According to TASK, a vacancy on the Ga site near the interface of Al2O3 and GaN (0001) (3.4 Å into the GaN from its (0001) gallium-face interface with Al2O3 (interface 1)) (remark: one site in one model; shallow levels aren't counted; the defect moves or rebonds away from this site; includes a wider rearrangement of the stack) has a stable charge with the Fermi level at the VBM of GaN of 3 e and a stable charge with the Fermi level at the CBM of GaN of -3 e.

At the TASK level, an N vacancy with added F near the interface of Si3N4 on the polar faces of GaN (1.4 Å into the GaN from interface 1, the Ga face, (0001), of GaN against Si3N4) (remark: one site in one model; shallow levels aren't counted) shows a stable charge with the Fermi level at the VBM of GaN of 2 e and a stable charge with the Fermi level at the CBM of GaN of 0.00 e.